Hf5Fe4Al in P4/mmm, tetragonal / PBEsol / softest optical mode frequency at q = 0 (negative if unstable) 44.24 1/cm
Hf4Zr2CN5 in C2/m, monoclinic / PBEsol / softest optical mode frequency at q = 0 (negative if unstable) 110.6 1/cm
Ga5N2P2Sb in R3m, rhombohedral / PET-MAD-S 1.6 (machine-learned potential) / softest optical mode frequency at q = 0 (negative if unstable) 50.73 1/cm
YAu4Sn in P4/mmm, tetragonal / PBEsol / softest optical mode frequency at q = 0 (negative if unstable) 44.05 1/cm
PtNi2Si4 in R-3m / PBEsol / softest optical mode frequency at q = 0 (negative if unstable) 74.51 1/cm
Ti2CrCo in P4/mmm, tetragonal / PBEsol / softest optical mode frequency at q = 0 (negative if unstable) 160.3 1/cm
Fe2Co3Ga in P-3m1, trigonal / PBEsol / softest optical mode frequency at q = 0 (negative if unstable) 102.9 1/cm
BaMgAu2Zn2 in P-3m1 / PET-OMAD-S (machine-learned potential) / softest optical mode frequency at q = 0 (negative if unstable) 51.67 1/cm
CaZn4Al2 in I4/mmm, tetragonal / PBEsol / softest optical mode frequency at q = 0 (negative if unstable) 88.69 1/cm
CoCuO3 in R-3, rhombohedral / CHGNet 0.3.0 (machine-learned potential) / softest optical mode frequency at q = 0 (negative if unstable) 128.3 1/cm
CdZn4O5 in I-4, tetragonal / MACE-MPA-0 (machine-learned potential) / softest optical mode frequency at q = 0 (negative if unstable) 99.78 1/cm
LaScTiIr2 in I-4m2, tetragonal / PBEsol / softest optical mode frequency at q = 0 (negative if unstable) 72.63 1/cm